[HSE06 hybrid DFT] Gd,F-codoped monoclinic HfO2 (P21/c) with Gd on 3.12% of cation sites and F on 1.56% of anion sites, cell and ions relaxed to zero stress, single Hf31GdO63F SQS cell (remark: not checked against measurements): shortest edge length of the pseudo-cubic unit cell = 5.143 Å, intermediate axis length of the pseudocubic unit cell = 5.184 Å, largest of the three pseudocubic cell lengths = 5.315 Å
[transition-state theory on r²SCAN+rVV10] amorphous HfO2 film surface with an areal OH density of 6.7/nm², reaction MoCl5 → MoCl4* + Cl* at a full inhibitor layer of acetic acid (bound by AcOH + OH* → C2H3O2* + H2O; 6.7 per nm²), 1.19 nm² surface unit cell, gas-phase pressure of 10 Pa (remark: not checked against measurements; from a constrained structure, not a true saddle; one patch of a glass that a learned potential made; the final products' energy is unknown; with estimated vibrations): log₁₀ of the net reaction rate per surface site (s⁻¹) at 250 °C, side reactions ignored = -38.4, log₁₀ of the net reaction rate per surface site (s⁻¹) at 400 °C, side reactions ignored = -30.3, log₁₀ of the net reaction rate per surface site (s⁻¹) at 550 °C, side reactions ignored = -25.1
[r²SCAN+rVV10] GaN(10-10), with one OH on each top Ga and one H on each top N, etch step *Ga + *OH + HF(g) + H2O(g) → *Ga-F + H2O(g) + H2O(g) (HF turning OH into H2O, with H2O as the proton's relay), 0.99 nm² cell: Ga-F distance at the transition state (a bond that the reaction forms) = 2.57 Å, O-H distance at the transition state (a bond that the reaction forms, shorter of two) = 1.14 Å, O-H distance at the transition state (a bond that the reaction forms, longer of two) = 1.21 Å, fluorine–hydrogen separation in the transition state for the bond that breaks = 1.20 Å, oxygen–hydrogen separation in the transition state for the bond that breaks = 1.20 Å, oxygen–gallium separation in the transition state for the bond that breaks = 1.91 Å
[PBE0-D3(BJ)//ωB97X-D3(BJ)] gas-phase dissociative ionization e⁻ + Hf(NMe2)(OH)2 → Hf(OH)2 + NMe2⁺ + 2 e⁻ (remark: not checked against measurements; a ground state's spin is unsure; the ion is taken intact, though it has a lower isomer): thermodynamic energy threshold E_thr at 0 K = 12.53 eV
[r²SCAN on HSE06 geometries] anatase (TiO2), Fe_Ti, charge +1, spin 3/2, about D2d symmetry, nucleus: O with 1 Fe at 1.86 Å and 2 Ti at 2.01 to 2.02 Å, 1.86 Å from the atom with the most spin, mean of 4 alike (remark: a lower, rearranged state exists; in a test radical the isotropic part was over 25% off the all-electron value): ¹⁷O A_iso = -5.80 MHz, A_dip(¹⁷O) (A∥ = A_iso + 2A_dip) = 4.29 MHz
[ωB97M-V//r²SCAN+rVV10] amorphous SiO2 with 4.1 OH per nm², reaction O-H* + SiMe3(NC4H8) → O-SiMe2(NC4H8)* + CH4 (first ligand exchange), 1.45 nm² cell (remark: r2SCAN+rVV10 missed its lab check on barriers; a barrierless path may exist; one patch of a glass that a learned potential made; the reference surface relaxed to a lower form): activation energy from the adsorbed state = 1.68 eV, transition-state energy relative to the separated reactants = 0.58 eV, energy barrier of the reverse surface reaction, from adsorbed products = 2.53 eV
[RPBE ΔSCF on r²SCAN+rVV10 geometries] Cu(111) (clean surface), Sn atom (in ClSn; bonded to Cl, and to 3 Cu of the surface) of reacted SnCl4 (split into Cl2Sn (on Cu) and 2 × Cl (on Cu)), surface coverage 1.14 nm⁻² (remark: not checked against measurements; other products may be lower): Sn 3d5/2 CLS relative to Sn coordinated to 4 Cl in an isolated SnCl4 molecule, with the pre-adsorption surface work function added = -4.46 eV
[HSE06 (partly with r²SCAN force constants) + T-matrix and Boltzmann transport] wurtzite ZnO in P63mc, C on Zn's site, charge +2, C relaxed off the site, no free-carrier scattering, 1e20 defects/cm³, averaged over directions (remark: the same calculation in r2SCAN missed its lab check on dopants that give free carriers; the defect's scattering is probably a little low; rough, as an atom is too loosely held to be harmonic): lattice thermal conductivity at 300 K with defect scattering from force-constant changes only = 16.9 W/(m K)
[rev-vdW-DF2] the reaction CH3C(C)NH2* → CH2C(C)NH2* + H* on Co(0001) (remark: this method missed its lab check; the program warned about an electronic state): activation energy from the adsorbed reactant = 1.04 eV
[HSE06 ΔSCF on r²SCAN geometries] amorphous InGaZnO4 generated with a cooling rate of 270 K/ps, O atom (neighbours Zn at 1.89 Å (which has 4 O), Zn at 1.95 Å (5 O), In at 2.02 Å (5 O); 3.09 Å from the defect) at an O vacancy (charge +2; the missing O was bonded to 1 In, 1 Ga and 2 Zn; nearest metals In at 2.4 Å, Zn at 2.4 Å, Ga at 2.6 Å, Zn at 3.0 Å and Zn at 3.2 Å) (remark: not checked against measurements; a learned potential made the glass; without the cell's charged background, about 0.2 eV higher per unit of positive charge): core-electron binding energy shift ΔCEBE of O 1s from the O mean in the defect-free film = -1.00 eV
[r²SCAN+rVV10] GaN, layered hexagonal, buckling suppressed by constraint, cation-site dopants Ca (33.3%) and Ta (16.7%), cell and ions relaxed to zero stress, single Ga24Ca16Ta8N48 SQS cell: ECN of Ga = 4.0, average bond distance of Ga to its bonded neighbors = 2.007 Å, ECN of Ta = 4.5, average bond distance of Ta to its bonded neighbors = 2.022 Å, ECN of Ca = 4.8, average bond distance of Ca to its bonded neighbors = 2.326 Å
[CCSD(T)//ωB97X-D3(BJ)] the gas-phase ion-pair formation e⁻ + GeEt3 → GeEt2⁻ + C2H5⁺ + e⁻ (remark: not checked against measurements): thermodynamic energy threshold E_thr at 0 K = 9.41 eV